Calculated properties

HISS predicts that orthorhombic LuScB4 in Pmmm, orthorhombic (remark: doubtful) has a highest Γ-point phonon frequency of the simulation cell of 837.2 cm^-1.
r2SCAN meta-GGA gives InGaPAs in Pmn21 a highest Γ-point phonon frequency of the simulation cell of 355.9 cm^-1.
GFN1-xTB (tight binding) gives orthorhombic SiGe in Imm2, orthorhombic a highest Γ-point phonon frequency of the simulation cell of 405.2 cm^-1.
r2SCAN meta-GGA gives BaCdAu2Zn in F222 a highest Γ-point phonon frequency of the simulation cell of 139.6 cm^-1.
r2SCAN meta-GGA gives MoW2B6 in R-3m (remark: doubtful: the cells may differ in a second way, such as a distortion that only some of them made, so their differences needn't come from the stated change) a highest Γ-point phonon frequency of the simulation cell of 887.6 cm^-1.
r2SCAN meta-GGA predicts that orthorhombic ZnCd2S3 in Cmc2_1, orthorhombic has a highest Γ-point phonon frequency of the simulation cell of 315.4 cm^-1.
HSE06 hybrid DFT gives Co4As4SeS3 in R3 a highest Γ-point phonon frequency of the simulation cell of 407.5 cm^-1.
SevenNet-0 (machine-learned potential) predicts that orthorhombic CrNiAuPd in Pmmm, orthorhombic has a highest Γ-point phonon frequency of the simulation cell of 209.8 cm^-1.
DFT (PBEsol) predicts that cubic YbAgSb in F-43m, cubic has a highest Γ-point phonon frequency of the simulation cell of 149.5 cm^-1.
r2SCAN meta-GGA gives orthorhombic LiAgSe in Pmn2_1, orthorhombic a highest Γ-point phonon frequency of the simulation cell of 384.6 cm^-1.
SevenNet-0 (machine-learned potential) predicts that orthorhombic Sr2HgF6 in Immm, orthorhombic has a highest Γ-point phonon frequency of the simulation cell of 344.6 cm^-1.
r2SCAN meta-GGA predicts that orthorhombic BaMgSeS in Pmm2, orthorhombic has a highest Γ-point phonon frequency of the simulation cell of 321.1 cm^-1 and an energy relative to the composition-weighted average of BaMgS2 and BaMgSe2 in their Pmmn forms of 15.42 meV atom⁻¹.
SevenNet-l3i5+D3(BJ) (machine-learned potential) gives rhombohedral Sc2CCl2 in R-3m, rhombohedral a highest Γ-point phonon frequency of the simulation cell of 581.6 cm^-1.
DFT (PBEsol) predicts that orthorhombic Ba2NiN2 in Fmmm, orthorhombic (remark: doubtful: it relaxed to a cell whose proportions differ from the given one's by over 8%) has a highest Γ-point phonon frequency of the simulation cell of 722.1 cm^-1 and a maximum atom-resolved spin moment of 0.932 Bohr magnetons.
PET-OMat-S (machine-learned potential) predicts that γ′-Ni3Ga has a highest Γ-point phonon frequency of the simulation cell of 276.2 cm^-1.
r2SCAN meta-GGA gives wurtzite GaSb in P6_3mc, hexagonal a highest Γ-point phonon frequency of the simulation cell of 223.6 cm^-1.
PET-MAD-S 1.6 (machine-learned potential) gives monoclinic CaCu2Se2 in C2/m, monoclinic a highest Γ-point phonon frequency of the simulation cell of 222.1 cm^-1.
r2SCAN+D3(BJ)-ATM predicts that rhombohedral CuGaC4P3N in R3m, rhombohedral has a highest Γ-point phonon frequency of the simulation cell of 2281 cm^-1.
r2SCAN+D4 predicts that monoclinic AgZn2AlS3O in Cm, monoclinic has a highest Γ-point phonon frequency of the simulation cell of 695.3 cm^-1 and an energy relative to the composition-weighted average of AgZn2AlS4 and AgZn2AlO4 in their I-42m forms of 38.80 meV atom⁻¹.
r2SCAN+D3(BJ) predicts that monoclinic Sb2SSe2 in C2/m, monoclinic has a highest Γ-point phonon frequency of the simulation cell of 224.9 cm^-1.
MACE-MPA-0 (machine-learned potential) gives monoclinic Sr2Pt2Ga in C2/m, monoclinic a highest Γ-point phonon frequency of the simulation cell of 171.7 cm^-1.
r2SCAN meta-GGA predicts that tetragonal CdF2 in P4_2/mnm, tetragonal has a highest Γ-point phonon frequency of the simulation cell of 464.4 cm^-1.
DFT (PBEsol) gives cubic SrF2 in Fm-3m a highest Γ-point phonon frequency of the simulation cell of 350.8 cm^-1.
MEAM (force field) predicts that tetragonal Co2NiAl in P4/mmm, tetragonal has a highest Γ-point phonon frequency of the simulation cell of 372.4 cm^-1.